Simulation summary

| crystal | case | method | remark | log10 of the rate of crossing the barrier in s⁻¹ (from the gas at 1 Torr, per free site, 25 °C) | log10 of the rate of crossing the barrier in s⁻¹ (from the gas at 1 Torr, per free site, 250 °C) | log10 of the rate of crossing the barrier in s⁻¹ (from the gas at 1 Torr, per free site, 600 °C) | log10 of the rate constant of crossing the barrier in s⁻¹ (from the adsorbed state, 25 °C) | log10 of the rate constant of crossing the barrier in s⁻¹ (from the adsorbed state, 250 °C) |
|---|---|---|---|---|---|---|---|---|
| α-cristobalite SiO2(101) with 4.9 Cl per nm² | etch step (*O)3SiCl + H2O(g) → (*O)3Si(OH) + HCl(g) (H2O replacing Cl), 1.63 nm² cell | transition-state theory on ωB97M-V//r²SCAN+rVV10 | r2SCAN+rVV10 missed its lab check on barriers; a higher saddle may lie on the way | -9.1 | -4.4 | -1.7 | -3.6 | 2.8 |